ErPr2Cs3Te6 [C2/m] was studied in r²SCAN+rVV10 (remark: 4f levels left out), where its calculated band gap Eg equals 1.52 eV.

SnAuCsS3 [C2/m] was studied in r²SCAN+rVV10, where its calculated band gap Eg equals 1.91 eV.

Within hybrid DFT (HSE06), C14H9BrN2O2 [P21] is found to have a calculated band gap Eg of 3.82 eV.

Within hybrid DFT (HSE06), Pr3BiO6 [R-3] (remark: 4f levels left out) is found to have a calculated band gap Eg of 3.78 eV.

monoclinic praseodymium scandium borate was studied in hybrid DFT (HSE06) (remark: 4f levels left out), where its calculated band gap Eg equals 6.45 eV.

Within GW (G0W0 from HSE06), Zn4CsAs3 [P4/mmm] is found to have a calculated band gap Eg of 0.95 eV.

Within hybrid DFT (HSE06), PuCa3N4 [C2/m] is found to have a calculated band gap Eg of 0.96 eV.

ZrAsTe [Immm] was studied in DFT (r2SCAN), where its calculated band gap Eg equals 0.00 eV.

ScSr2O3I [P4/nmm] was studied in hybrid DFT (HSE06), where its calculated band gap Eg equals 4.98 eV.

Within hybrid DFT (HSE06), YCs3F6 [I4/mmm] is found to have a calculated band gap Eg of 7.31 eV.

Within hybrid DFT (HSE06), IrInBa2O6 [Fm-3m] is found to have a calculated band gap Eg of 1.26 eV.

Within DFT (r2SCAN), Sn4AuRh3Ba2 [P-4m2] is found to have a calculated band gap Eg of 0.00 eV.

Within hybrid DFT (HSE06), CoBiTlF6 [P3] is found to have a calculated band gap Eg of 4.76 eV.

Na2AmCl6 [P42/mnm] was studied in hybrid DFT (HSE06), where its calculated band gap Eg equals 1.89 eV.

U2PbS5 [P21/c] was studied in hybrid DFT (HSE06), where its calculated band gap Eg equals 1.88 eV.

NpCu2I6 [C2/m] was studied in hybrid DFT (HSE06), where its calculated band gap Eg equals 0.00 eV.

Within hybrid DFT (HSE06), CuPS [Pnma] is found to have a calculated band gap Eg of 0.55 eV.

Within hybrid DFT (HSE06), PdCoBiO6 [P-31c] is found to have a calculated band gap Eg of 0.72 eV.

Within GW (G0W0 from r²SCAN), aluminum(III) oxide [C2/m] is found to have a calculated band gap Eg of 7.47 eV. When Al2O3 (α, R-3c) is measured, the band gap is 8.8 eV (direct).

Sr6Se5S [C2/m] was studied in hybrid DFT (HSE06), where its calculated band gap Eg equals 3.10 eV.

Within GW (G0W0 from r²SCAN), HoNaSe2 [R-3m] (remark: 4f levels left out) is found to have a calculated band gap Eg of 3.40 eV.

Within DFT (r2SCAN), CrFeRbS3 [P21/m] is found to have a calculated band gap Eg of 0.00 eV.

BaAg2MnV2O8 [P-3] was studied in hybrid DFT (HSE06), where its calculated band gap Eg equals 3.48 eV.

VFe2Se4 [C2/m] was studied in hybrid DFT (HSE06), where its calculated band gap Eg equals 0.29 eV.

Cu2BaF8 [C2] was studied in hybrid DFT (HSE06), where its calculated band gap Eg equals 3.42 eV.

PaGaSrO5 [C2/c] was studied in hybrid DFT (HSE06), where its calculated band gap Eg equals 5.38 eV.

PtRh6W [C2/m] was studied in DFT (r2SCAN), where its calculated band gap Eg equals 0.00 eV.

BiPrK2S4 [P2/m] was studied in hybrid DFT (HSE06) (remark: 4f levels left out), where its calculated band gap Eg equals 2.81 eV.

AgBa2LiO4 [P4/mmm] was studied in hybrid DFT (HSE06), where its calculated band gap Eg equals 2.16 eV.

Within hybrid DFT (HSE06), La2AsP [P4/mmm] is found to have a calculated band gap Eg of 0.00 eV.

Within hybrid DFT (HSE06), Rb2Gd2TeS3 [P3m1] is found to have a calculated band gap Eg of 1.77 eV.

Within hybrid DFT (HSE06), Zn(HSeO3)2·2H2O [P21/c] is found to have a calculated band gap Eg of 5.90 eV.